| Formula | Space group | Method | Remark | Bi2Se3–Bi2S3 mixing energy (Pnma endmembers as reference) [meV per atom] |
|---|---|---|---|---|
| Bi2Se2S | Pnma | PBEsol | doubtful: the cell and its end members may not have kept one structure | 10.18 |